Computed values

formula, case, theory, remark, theoretical band gap (counting any defect levels) [eV]
polar orthorhombic (Pca21) HfO2 with Mg on 3.12% of the cation sites and compensating vacancies on 1.56% of the O sites, "clamped to the polar phase's (001) plane at -1% biaxial strain, in its own lowest orientation, one quasi-random Hf31MgO63 cell", HSE06 on r2SCAN+rVV10 geometries, not checked against measurements, 5.4